Compound & Symmetry & Case & Functional & Remark & Formation energy [eV] \\
\hline
trigonal ordered W0.5Mo0.5S2 & P-3m1 & neutral Mo self-interstitial (Mo_i), 48-atom simulation cell, with respect to the elemental phases & PBE+D3(BJ) & - & 2.4 \\
Ti5Te4 & I4/m & neutral Ti-on-Te antisite, 27-atom cell, Te-rich & PET-OMAD-S (machine-learned potential) & - & 4.4 \\
rock-salt AgBr & Fm-3m & neutral Ag vacancy, 32-atom cell, Ag-rich & SCAN & doubtful: it includes the strain energy of another functional's geometry & 0.3 \\
Ga2PAs & R3m & neutral Ga-on-P antisite (site 2 of 2), 32-atom cell, from the pure elements & SevenNet-l3i5+D3(BJ) (machine-learned potential) & - & 1.5 \\
In2GeSiO7 & Cm & neutral O vacancy (site 4 of 5), 33-atom cell, from the pure elements & MACE-MPA-0 (machine-learned potential) & - & 5.2 \\
Mg2AlIn & P2/m & neutral Al-on-Mg antisite (next to 4 Al, 2 In and 6 Mg), 32-atom cell, from the pure elements & r²SCAN & - & 0.3 \\
B2 NiAl & Pm-3m & neutral H interstitial, 32-atom cell, Ni-rich & PBEsol & - & 0.6 \\
rhombohedral Ge7SeTe6 & R3 & neutral Ge on the Te site (Ge_Te) (site 1 of 2), 28-atom simulation cell, with respect to the elemental phases & AM05 & doubtful: it includes the strain energy of another functional's geometry & 1.5 \\
monoclinic ordered Sn0.25Ge0.5Si0.25O2 & P2 & neutral O vacancy (V_O) (site 4 of 4), 24-atom simulation cell, with respect to the elemental phases & LDA & - & 4.5 \\
Mo3SnS8 & P-6m2 & neutral Mo vacancy (site 1 of 2), 36-atom cell, from the pure elements & r²SCAN+D3(BJ) & - & 6.1 \\
tetragonal Ga3K2 & I4/mmm & neutral Ga vacancy (V_Ga) (4-fold site), 30-atom supercell, K-rich conditions & LDA & - & 0.9 \\
rhombohedral ordered In1.5Al0.5O3 & R3 & neutral Al vacancy (V_Al), 40-atom simulation cell, with respect to the elemental phases & MACE-MPA-0 (machine-learned potential) & - & 10.8 \\
trigonal Hf3SSe2Te3 & P3m1 & neutral Se on the S site (Se_S), 36-atom simulation cell, with respect to the elemental phases & SevenNet-l3i5 (machine-learned potential) & doubtful: it includes the strain energy of another functional's geometry & 0.4 \\
monoclinic ordered In0.8Ga0.2As & Cm & neutral As on the In site (As_In) (site 2 of 2), 30-atom simulation cell, with respect to the elemental phases & MACE-MPA-0 (machine-learned potential) & - & 1.4 \\
orthorhombic Al6CoIr5 & Cmmm & neutral Al vacancy (V_Al) (next to 6 Al, 1 Co and 7 Ir), 36-atom simulation cell, with respect to the elemental phases & PET-OMat-S (machine-learned potential) & - & 2.2 \\
hexagonal ordered W0.25Mo0.75Se2 & P-6m2 & neutral Se vacancy (V_Se) (site 1 of 4), 36-atom simulation cell, with respect to the elemental phases & PBE & doubtful: it includes the strain energy of another functional's geometry & 2.8 \\